First-principles data

PBE+U gives CsBe₃CoF₉ (P6̄c2, no. 188) a largest on-site spin moment of 2.820 μB.
GGA-PBEsol gives Ti₃SeS₂ (Cm, no. 8) (uniaxially strained by +1.6% along [100]) a longest S bond length in the first coordination shell of 2.542 angstrom and an average transverse strain of -0.300 %.
SevenNet-0 (machine-learned potential) gives FeB-type TiSi (Pnma, no. 62) (uniaxially strained by -3.6% along [010]) an E_strained − E_unstrained of 5.935 meV per atom and a σ (uniaxial, tension positive) of -3.349 GPa.
GGA-PBE predicts that RuCoPdNi (Pmmm, no. 47) has an a of 3.538 angstrom, a unit-cell edge length b of 3.775 angstrom, a lattice parameter c of 3.889 angstrom, a density of 10.39 g/cc and an average nearest-neighbor distance ⟨dNN⟩ of 2.587 angstrom.
LDA+SOC gives ordered Si₀.₅Ge₀.₅ (I4̄m2, no. 119) (at p = 2 GPa) a DOS near EF (about ±0.2 eV) of 0.362 states/eV per atom and an average electron speed at the Fermi level of 13.29 10⁵ m/s.
PBEsol+D3 gives zinc-blende GeC (F4̄3m, no. 216) a calculated electronic band gap of 1.51 eV.
r²SCAN predicts that CuIn₅S₄Se₄ (Cmm2, no. 35) (uniaxially strained by -4.5% along [010]) has an E_strained − E_unstrained of 9.633 meV per atom and a σ (uniaxial, tension positive) of -2.610 GPa.
r²SCAN gives CuAu-ordered Ga2SbAs (P-4m2) (+0.75% biaxial strain in the (100) plane) a volume of 26.0 Å^3/atom.
EAM (force field) predicts that hcp Au has a θD from the mean sound velocity of 148.9 K. As measured, Au (Fm-3m) has a Debye temperature of 164 K (calorimetric, low temperature).
GGA-PBE predicts that GeSiN₂O (P2₁, no. 4) (+1.5% (100) biaxial strain) has an average electron effective mass of 0.42 mₑ.
r²SCAN predicts that LiAg₂Cd (Fm3̄m, no. 225) has a formation energy from the elements of -0.16 eV atom⁻¹.
PET-OMat-S (machine-learned potential) gives CaFeO₂ (P4/mmm, no. 123) a shear modulus (VRH average) of 51.33 GPa, a Young's modulus (Voigt–Reuss–Hill average) of 131.3 GPa, a c11 of 235.6 GPa, a c12 of 121.0 GPa, a c13 of 18.15 GPa and a c33 of 160.0 GPa.
GFN1-xTB (tight binding) gives ordered Ge₀.₅Si₂.₅N₄ (Pm, no. 6) a calculated minimum direct band gap of 4.113 eV.
r²SCAN predicts that Na3MnO3 (P21/c) has a largest on-site spin moment of 3.560 μB.
r²SCAN predicts that ErNi₄Ag (F4̄3m, no. 216) (-1% (001) biaxial strain) (remark: doubtful) has a DOS near EF (about ±0.2 eV) of 0.772 states/eV per atom, a degree of spin polarisation around EF of -57.46 % and an E_strained − E_unstrained of 2.282 meV per atom.
PET-OMAD-S (machine-learned potential) gives B2 PtAl (Pm3̄m, no. 221) (-1.5% (001) biaxial strain) a volume of 14.3 Å^3/atom.